Calculated properties

## C$_2$H$_4$_ads on platinum (111)
rev-vdW-DF2 results
d$_{min}$(C–Pt), adsorbate C to surface Pt: 2.11 Å
intra-adsorbate C–H bond length: 1.10 Å
C–C bond distance in the adsorbate: 1.49 Å